Computed values

| Crystal | Symmetry | Case | Method | Remark | Result |
|---|---|---|---|---|---|
| diamond cubic Si | Fd-3m | Cu on Si's site, charge +1, spin 1, about C3v symmetry | DFT-HSE06 | the ground state is unsure | total net spin on copper atoms 0.35 electrons; total net spin on silicon atoms 1.65 electrons |
| α-quartz SiO2 | P3221 | N on O's site next to interstitial Cu, charge -1, spin 1/2, about C1 symmetry | PBEsol on HSE06 geometries | this charge is never the stable one | total net spin on copper atoms 0.31 electrons; total net spin on nitrogen atoms 0.04 electrons; total net spin on oxygen atoms 0.42 electrons; total net spin on silicon atoms 0.22 electrons |